First-principles data

r2SCAN predicts that Zr2NbRh (P4/mmm) has a formation energy per atom of -0.4 eV/atom.
HSE06 predicts that Ti5Cu3 (P4/mmm) has a DOS within ~0.4 eV of EF of 0.565 states/eV per atom.
MS-PBEl predicts that Ir4Ga3Al (P4/mmm) has a DOS within ~0.4 eV of EF of 0.304 states/eV per atom.
r2SCAN gives a (100) film of Sr2Pd2Ga (about 10 Å thick (on the ordered crystal's own axes), with Ba for the outermost Sr) a DOS within ~0.2 eV of EF of 0.555 states/eV per atom.
PBEsol gives a (010) slab of Cd3Zn2S3Te2 (Cm) (8.3-Å-thick slab) a surface energy per unit area of 0.3 J m-2.
r2SCAN gives a neutral O interstitial defect (O(i)) in Ta2W3MoN6 (Cm) (calculated in a cell of 36 atoms) a DOS within ~0.4 eV of EF of 0.390 states/eV per atom.
HSE06 predicts that Cu2Ga4S6IBr (P1) has a calculated electronic band gap of 2.2 eV.
BEEF-vdW gives a neutral Ge vacancy in CrRuFeGe (R3m) (32-atom cell) (remark: doubtful) a total spin moment per cell of 0.284 μ_B and a maximum local spin moment of 2.066 μ_B.
PBEsol predicts that Zn at the Mg position (Zn(Mg)) in MgTi (P4/nmm) (1 in every 18 substituted) has a DOS within ~0.4 eV of EF of 0.674 states/eV per atom.
PBEsol predicts that a neutral As interstitial in CsZnAs (P-6m2) (36-atom cell) has a calculated widest gap in the density of states around EF of 0.539 eV and a calculated energy of the lowest unoccupied state relative to the highest occupied state of 0.000 eV.
vdW-DF-cx predicts that Sn substituting for Si (next to 6 Ni and 2 Si) in PtNi3Si4 (P21/m) (1 in 16) (remark: doubtful: it includes the strain energy of another functional's geometry) has a substitution energy of 1.1 eV.
r2SCAN predicts that a (110) slab of NbVFe2 (P4/mmm) (3.9-Å-thick slab) (remark: doubtful) has a total magnetic moment per atom of 0.4 μB/atom.
PBEsol gives RuCo2NiAl4 (P4/mmm) a cell volume per atom of 12 Å3/atom.
HSE06@PBE gives a neutral Se-on-S antisite defect (Se(S)) (site 7 of 7) in WMo3S7Se (Cm) (calculated in a cell of 24 atoms) a calculated widest gap in the density of states around EF of 1.320 eV and a calculated energy of the lowest unoccupied state relative to the highest occupied state of 1.320 eV.
LDA predicts that the (11-20) surface of In5N3P2 (R3m) (5.6 Å film) has an ionization potential (IP) of 5.3 eV.
HSE06 predicts that Mo at the Nb position (Mo(Nb)) (next to 1 C and 4 N) in AlNbCN (P3m1) (1 in every 12 substituted) has a DOS within ~0.4 eV of EF of 0.131 states/eV per atom.
PBEsol gives Cu4In4SeS7 (Imm2) a formation energy per atom of -0.5 eV/atom.
r2SCAN gives Co at the Pd position (Co(Pd)) in RaPdO3 (P63mc) (1 in every 6 substituted) (remark: doubtful) a substitution energy of -0.8 eV.
HSE12s gives a (110) film of NiFe (about 10 Å thick ({110} on the underlying cubic axes), with Mn for the outermost Fe) a total magnetic moment per atom of 2.2 μB/atom.
MS-B86bl predicts that Pt substituting for Sb (3-fold site) in Sb2AsS2 (C2/m) (1 in 12) has a calculated energy of the lowest unoccupied state relative to the highest occupied state of 0.000 eV.
r2SCAN gives a (10-10) slab of FeIrGa (P-62m) (10.3-Å-thick slab) a workfunction of 4.9 eV.
HSE06 predicts that Ir substituting for Al in Al (Immm) (1 in 48) (remark: doubtful) has a substitution energy of -2.4 eV.
r2SCAN predicts that the (0001) surface of Sc4Co2Au (R-3m) (21.3 Å film) has a workfunction of 2.7 eV.
PBEsol predicts that a neutral In-on-Sc antisite (site 2 of 2) in Sc2In3GaN6 (Pm) (24-atom cell, from the pure elements) has an E_f of 4.3 eV.
r2SCAN gives a (010) slab of VMo (Pmmn) (13.0-Å-thick slab) a DOS within ~0.2 eV of EF of 0.934 states/eV per atom.
HSE06 predicts that a film, in (11-20) orientation, of MgYPt4Al2 (around 9 Å in thickness, indices relative to the ordered structure's axes, outermost Mg exchanged for Li) has a DOS within ~0.2 eV of EF of 0.374 states/eV per atom.
r²SCAN+D3(BJ)+SOC gives Br at the I position (Br(I)) in Na2ScO6I (R-3) (1 in every 4 substituted) a substitution energy of 5.1 eV.
r2SCAN predicts that MgBePbGeP4 (I-4) has an elastic Debye temperature θD of 368.9 K.
PET-OMat-S (machine-learned potential) predicts that a (10-11) slab of Ta6V7 (R-3m) (4.3-Å-thick slab) has a surface energy per unit area of 2.7 J m-2.
r2SCAN gives Mg3Y3Pt2Al (P31m) a cell length a of 7.484 Å and a c-axis lattice parameter of 4.080 Å.
PBEsol predicts that a neutral Rb interstitial in Rb2CdPb (Cmcm) (32-atom cell, from the pure elements) (remark: doubtful) has an E_f of 0.8 eV.
r2SCAN predicts that a neutral Bi interstitial in Zr8Bi (I4/mmm) (27-atom cell) has a DOS within ~0.4 eV of EF of 1.012 states/eV per atom.